a collision-limit estimate on ωB97M-V//PBE0-D3(BJ) with Lindemann falloff predicts that the gas-phase reaction CH3N(CH3)CH2CHNCH3 → CH3N(CH3)CH2CHN + CH3 (remark: not checked against measurements) has an upper bound on the rate constant as log10(k/s⁻¹), 300 °C, 100 Pa N<sub>2</sub> of -9.7.
a collision-limit estimate on ωB97M-V//PBE0-D3(BJ) with Lindemann falloff predicts that the gas-phase reaction Nb(CH3)3Cl2 → Nb(CH3)2Cl2 + CH3 (remark: not checked against measurements) has an upper bound on the rate constant as log10(k/s⁻¹), 300 °C, 100 Pa N<sub>2</sub> of 2.0.
a collision-limit estimate on r2SCAN-D4//PBE0-D3(BJ) with Lindemann falloff predicts that the gas-phase reaction Rh(CH2CHCHCH2)Cp → RhCp + CH2CHCHCH2 (remark: not checked against measurements; the products need a change of spin) has an upper bound on the rate constant as log10(k/s⁻¹), 300 °C, 100 Pa N<sub>2</sub> of -11.2.
transition-state theory on CCSD(T)//PBE0-D3(BJ) with Lindemann falloff predicts that the gas-phase reaction Pt(acac)2 → Pt(acac)(CH3) + CH3C(O)CHCO (acac: acetylacetonate) (remark: the same calculation in ωB97M-V missed its lab check on main-group rates; the saddle lies below the separated products; a bond opens before this saddle, over an unknown barrier) has an upper bound on the rate constant as log10(k/s⁻¹), 300 °C, 100 Pa N<sub>2</sub> of -5.7.
transition-state theory on PBE0-D3(BJ) with Lindemann falloff gives the gas-phase reaction Rh(acac)3 → Rh(acac)2(CH3) + CH3C(O)CHCO (acac: acetylacetonate) (remark: the same calculation in ωB97M-V missed its lab check on main-group rates; a bond opens before this saddle, over an unknown barrier) an upper bound on the rate constant as log10(k/s⁻¹), 300 °C, 100 Pa N<sub>2</sub> of -8.0.
a collision-limit estimate on PBE0-D3(BJ) with Lindemann falloff predicts that the gas-phase reaction Si2Cl6 → SiCl2SiCl3 + Cl (remark: not checked against measurements) has an upper bound on the rate constant as log10(k/s⁻¹), 300 °C, 100 Pa N<sub>2</sub> of -21.7.
a collision-limit estimate on ωB97M-V//PBE0-D3(BJ) with Lindemann falloff predicts that the gas-phase reaction Al(C2H5)2(acac) → Al(C2H5)2 + acac (acac: acetylacetonate) (remark: not checked against measurements) has an upper bound on the rate constant as log10(k/s⁻¹), 300 °C, 100 Pa N<sub>2</sub> of -31.6.
transition-state theory on CCSD(T)//PBE0-D3(BJ) with Lindemann falloff gives the gas-phase reaction Ir(hfac)(CO)2 → Ir(CF3)(CO)2 + CF3C(O)CHCO (hfac: hexafluoroacetylacetonate) (remark: the same calculation in ωB97M-V missed its lab check on main-group rates; the saddle lies below the separated products; a bond opens before this saddle, over an unknown barrier) an upper bound on the rate constant as log10(k/s⁻¹), 300 °C, 100 Pa N<sub>2</sub> of -9.9.